Computed values

1. LaCuGe2 in Cmcm: DFT (r2SCAN) net magnetization 0.0 Bohr magnetons per atom